Computed values

| formula | symmetry | case | method | result |
|---|---|---|---|---|
| Nb3HfSi2Ge2 | Pm, no. 6 | - | LAK | density of states within about 0.2 eV of the Fermi level 0.504 states/eV per atom |
| CoFeCrYC | Pmmm, no. 47 | under biaxial strain of -3% in the (001) plane | DFT (LDA) | density of states within about 0.2 eV of the Fermi level 0.912 states/eV per atom; spin polarisation near the Fermi level -7.65 %; largest spin moment on one atom 0.906 μB; energy relative to the unstrained cell 30.32 meV/atom; mean in-plane stress, positive in tension -15.15 GPa |
| BaLiSi | P63/mmc | - | rMS-RPBEl | density of states within about 0.2 eV of the Fermi level 1.551 states/eV per atom |
| Ni2Pd | C2/m, no. 12 | lattice parameters set to CoNi2 values | DFT-PBEsol | density of states within about 0.2 eV of the Fermi level 1.433 states/eV per atom; spin polarisation near the Fermi level -72.25 %; largest spin moment on one atom 0.672 μB |